DFT results

When electron carriers in Ba5Hf4S13 (I4/mmm) is calculated with HSE06 + SOC, the Seebeck coefficient (1e+18 cm⁻³ doping, 300 K) is -415 μV K⁻¹, the Seebeck coefficient (1e+19 cm⁻³ doping, 300 K) is -218 μV K⁻¹ and the Seebeck coefficient (1e+20 cm⁻³ doping, 300 K) is -56 μV K⁻¹.
We ran r2SCAN + SOC on p-type carriers in YZnAsO (P4/nmm) and found that its Seebeck coefficient (1e+18 cm⁻³ doping, 300 K) is 537 μV K⁻¹, its Seebeck coefficient (1e+19 cm⁻³ doping, 300 K) is 349 μV K⁻¹, its Seebeck coefficient (1e+20 cm⁻³ doping, 300 K) is 192 μV K⁻¹ and its Seebeck coefficient (1e+21 cm⁻³ doping, 300 K) is 60 μV K⁻¹.
When p-type carriers in Tb2O2Te (I4/mmm) is calculated with DFT-HSE06, the Seebeck coefficient (1e+18 cm⁻³ doping, 300 K) is 614 μV K⁻¹, the Seebeck coefficient (1e+19 cm⁻³ doping, 300 K) is 416 μV K⁻¹, the Seebeck coefficient (1e+20 cm⁻³ doping, 300 K) is 221 μV K⁻¹ and the Seebeck coefficient (1e+21 cm⁻³ doping, 300 K) is 55 μV K⁻¹.
When electron carriers in ScInSnF6 (P3m1) is calculated with HSE06 + SOC, the Seebeck coefficient (1e+18 cm⁻³ doping, 300 K) is -472 μV K⁻¹, the Seebeck coefficient (1e+19 cm⁻³ doping, 300 K) is -278 μV K⁻¹, the Seebeck coefficient (1e+20 cm⁻³ doping, 300 K) is -115 μV K⁻¹ and the Seebeck coefficient (1e+21 cm⁻³ doping, 300 K) is -63 μV K⁻¹.
When p-type carriers in 3R-GaSe is calculated with r2SCAN + SOC, the Seebeck coefficient (1e+18 cm⁻³ doping, 300 K) is 433 μV K⁻¹, the Seebeck coefficient (1e+19 cm⁻³ doping, 300 K) is 240 μV K⁻¹, the Seebeck coefficient (1e+20 cm⁻³ doping, 300 K) is 85 μV K⁻¹ and the Seebeck coefficient (1e+21 cm⁻³ doping, 300 K) is 20 μV K⁻¹.
When electron carriers in CdIn4P4Se (R3m) is calculated with r2SCAN + SOC, the Seebeck coefficient (1e+18 cm⁻³ doping, 300 K) is -183 μV K⁻¹ and the Seebeck coefficient (1e+19 cm⁻³ doping, 300 K) is -59 μV K⁻¹.
When holes in LiBaSb (P63/mmc) is calculated with HSE06 + SOC, the Seebeck coefficient (1e+18 cm⁻³ doping, 300 K) is 388 μV K⁻¹, the Seebeck coefficient (1e+19 cm⁻³ doping, 300 K) is 204 μV K⁻¹ and the Seebeck coefficient (1e+20 cm⁻³ doping, 300 K) is 68 μV K⁻¹.
When electron carriers in α-SeO2 is calculated with r2SCAN + SOC, the Seebeck coefficient (1e+18 cm⁻³ doping, 300 K) is -567 μV K⁻¹, the Seebeck coefficient (1e+19 cm⁻³ doping, 300 K) is -370 μV K⁻¹, the Seebeck coefficient (1e+20 cm⁻³ doping, 300 K) is -189 μV K⁻¹ and the Seebeck coefficient (1e+21 cm⁻³ doping, 300 K) is -55 μV K⁻¹.
We ran r2SCAN + SOC on p-type carriers in Ti3O5(SeO3) (P1) and found that its Seebeck coefficient (1e+18 cm⁻³ doping, 300 K) is 697 μV K⁻¹, its Seebeck coefficient (1e+19 cm⁻³ doping, 300 K) is 499 μV K⁻¹, its Seebeck coefficient (1e+20 cm⁻³ doping, 300 K) is 304 μV K⁻¹ and its Seebeck coefficient (1e+21 cm⁻³ doping, 300 K) is 123 μV K⁻¹.
We ran r2SCAN + SOC on holes in cubic HfO2 (Fm-3m) and found that its Seebeck coefficient (1e+18 cm⁻³ doping, 300 K) is 626 μV K⁻¹, its Seebeck coefficient (1e+19 cm⁻³ doping, 300 K) is 428 μV K⁻¹, its Seebeck coefficient (1e+20 cm⁻³ doping, 300 K) is 236 μV K⁻¹ and its Seebeck coefficient (1e+21 cm⁻³ doping, 300 K) is 84 μV K⁻¹.
When electron carriers in NbSb2 (C2/m) is calculated with r2SCAN + SOC (remark: The undoped crystal's own electrons and holes change the coefficient by 10 μV/K or more up to 10²⁰ per cm³ at 300 K, up to 10²⁰ at 600 K and up to 10²¹ at 900 K, and the second set's often at heavier doping and lower temperature too. Those values hang on the overlap, and on giving electrons and holes the same relaxation time. HSE06 gives these bands no gap), the Seebeck coefficient (1e+18 cm⁻³ doping, 300 K) is -4 μV K⁻¹, the Seebeck coefficient (1e+19 cm⁻³ doping, 300 K) is -5 μV K⁻¹, the Seebeck coefficient (1e+20 cm⁻³ doping, 300 K) is -16 μV K⁻¹ and the Seebeck coefficient (1e+21 cm⁻³ doping, 300 K) is -30 μV K⁻¹.
When p-type carriers in WS2 (P-6m2) is calculated with r2SCAN + SOC (remark: The undoped crystal's own electrons and holes change the coefficient by 10 μV/K or more up to 10¹⁸ per cm³ at 900 K, and the second set's often at heavier doping and lower temperature too. Those values hang on the gap, and on giving electrons and holes the same relaxation time. r2SCAN usually makes a gap too narrow. HSE06 gives these bands a gap of 1.59 eV), the Seebeck coefficient (1e+18 cm⁻³ doping, 300 K) is 448 μV K⁻¹, the Seebeck coefficient (1e+19 cm⁻³ doping, 300 K) is 253 μV K⁻¹, the Seebeck coefficient (1e+20 cm⁻³ doping, 300 K) is 84 μV K⁻¹ and the Seebeck coefficient (1e+21 cm⁻³ doping, 300 K) is 38 μV K⁻¹.